Calculated properties

BiNbSe₄ (#14)
functional: r2SCAN+rVV10
volume per atom: 27 Å³ per atom

Cu3RuO5 (P4/nmm)
functional: r2SCAN
volume per atom: 11 Å³ per atom

VAu₅BeSb₃ (#6)
functional: r2SCAN+rVV10
volume per atom: 20 Å³ per atom

SrLa₃SbSe₄ (#2)
functional: r2SCAN
volume per atom: 35 Å³ per atom

RuNbO₅ (#14)
functional: HSE06+D3
volume per atom: 11 Å³ per atom

ScZrN (#166)
functional: r2SCAN
volume per atom: 16 Å³ per atom

AgHg₂GaTe₄ (#121)
functional: r2SCAN+rVV10
volume per atom: 32 Å³ per atom

Ca₃CSe (#156), treated as non-magnetic
functional: r2SCAN
volume per atom: 28 Å³ per atom

Ni₂NbO₅ (#60)
functional: HSE06
volume per atom: 11 Å³ per atom

P₃O₇ (#62)
functional: r2SCAN
volume per atom: 13 Å³ per atom

Mn₂IrO₆ (#14)
functional: r2SCAN+U
volume per atom: 10 Å³ per atom

Cu₅C₂S (#186)
functional: r2SCAN
volume per atom: 12 Å³ per atom

CaPd5C3 (P3)
functional: r2SCAN
volume per atom: 14 Å³ per atom

ordered Nb₃Mn₃ZnGe₀.₅Si₁.₅ (#174)
functional: r2SCAN
volume per atom: 15 Å³ per atom

BaGe₂O₄ (#14)
functional: r2SCAN
volume per atom: 19 Å³ per atom

SrCoMnN₂ (#7)
functional: r2SCAN
volume per atom: 13 Å³ per atom